Calculated properties

SrLaAuGa (F-43m, no. 216) | DFT (LDA) | atomic volume: 25.5 Å3/atom
Ag2Au4In (Cm, no. 8) | r²SCAN+SOC | N(E) within ~0.4 eV of E_F: 0.273 states/eV per atom | mixing enthalpy with respect to C2/m Ag6In and C2/m Au6In: -52.56 meV atom⁻¹
AlB2-type MgB2, +3% [1-100]/[11-20] shear strain | WC (remark: without LO-TO splitting) | highest phonon wavenumber at q = 0 (without LO–TO splitting): 680 cm⁻¹
WPt2 (Cmcm, no. 63) | DFT-r2SCAN | N(E) within ~0.2 eV of E_F: 0.407 states/eV per atom | isotropically averaged Drude plasma energy: 3.992 eV | ⟨ρλ⟩ (orientational average): 16.36 10⁻¹⁶ Ω m²
Cs5AgO2Te (P4/mmm, no. 123) | MACE-MPA-0 (machine-learned potential) | formation energy from the elements: -1.03 eV per atom
Cr3Cu2 (I4/mmm), at 4 GPa | DFT-r2SCAN (remark: doubtful) | lowest optical phonon frequency at Γ (imaginary shown as negative): 160.5 cm⁻¹
KAgO2 (C2/c, no. 15) | DFT-HSE06 | calculated minimum direct band gap: 3.301 eV
zincblende BP, (111) in-plane biaxial strain of -2.4% | DFT-r2SCAN | strain energy: 20.96 meV atom⁻¹ | mean in-plane stress (negative in compression): -12.40 GPa
Ru2Ni (P-3m1, no. 164) | HISS | calculated bandgap: 0.00 eV
ScTi2Zn6 (P6/mmm, no. 191), using the ScZr2Zn6 cell parameters | LAK | N(E) within ~0.2 eV of E_F: 0.702 states/eV per atom
L21 TaFe2Al | EAM (force field) | atomic volume: 13.6 Å3/atom
CdSnF6 (Fm-3m, no. 225), using the CaSnF6 cell parameters | LDA (VWN) | calculated minimum direct band gap: 3.578 eV
CdI2-type SnSe2, under uniaxial strain of +4.5% in the [11-20] direction | rVV10 | lowest optical phonon frequency at Γ (imaginary shown as negative): 107.7 cm⁻¹
Cd2OSe (P3m1, no. 156), pressure: 1 GPa | r²SCANh | atomic volume: 21.6 Å3/atom
HfV3P2 (I4mm), +0.75% biaxial strain in the (110) plane | DFT-r2SCAN | lowest optical phonon frequency at Γ (imaginary shown as negative): 116.2 cm⁻¹
Nb3Pd (Cmmm, no. 65) | DFT-PBEsol | resistivity ρ at 300 K: 17.9 μΩ-cm